With PET-OMat-S (machine-learned potential), we obtain for MoZrN2 [P-3m1, no. 164] (+1.5% (11-20) biaxial strain) an E(ε) − E(0) of 8.281 meV per atom and an average in-plane stress (tensile positive) of 8.017 GPa.
With PBE+D3(BJ), we obtain for W2Ta2Se5Te3 [P3m1, no. 156] (-2.25% (0001) biaxial strain) an E(ε) − E(0) of 8.707 meV per atom and an average in-plane stress (tensile positive) of -3.251 GPa.
Calculations on Bi4Pt [P4/nbm, no. 125] ([110]–[001] shear strain: +5.4%) with DFT (PBE) yield an E(ε) − E(0) of 0.870 meV per atom and a shear stress σs of 0.251 GPa.
With PET-OMat-S (machine-learned potential), we obtain for Si7C3Ge4 [R3m, no. 160] (-3% biaxial strain in (0001), no Poisson relaxation) an E(ε) − E(0) of 18.05 meV per atom and an average in-plane stress (tensile positive) of -6.252 GPa.
With rigid-ion Morse (force field), we obtain for Zn2MgO3 [Imm2, no. 44] ([001]–[100] shear strain: +1.8%) an E(ε) − E(0) of 0.772 meV per atom and a shear stress σs of 1.167 GPa.
With Stillinger-Weber (force field), we obtain for HgCd5S6 [Cm, no. 8] (+1.5% biaxial strain in (001), no Poisson relaxation) an E(ε) − E(0) of 5.201 meV per atom and an average in-plane stress (tensile positive) of 2.179 GPa.
Calculations on Mg3PAs [Cmme, no. 67] (uniaxially strained by +2.4% along [001]) with DFT (PBEsol) yield an E(ε) − E(0) of 3.408 meV per atom and a uniaxial stress σ (positive in tension) of 2.055 GPa.
Calculations on a 2D sheet of NbBiSe4 (uniaxial strain εyy = +0.75%, y in-plane and ⊥ shortest lattice vector) with SevenNet-l3i5 (machine-learned potential) yield an E(ε) − E(0) of 0.289 meV per atom and an in-plane uniaxial stress (+ tensile, − compressive) of 0.276 N/m.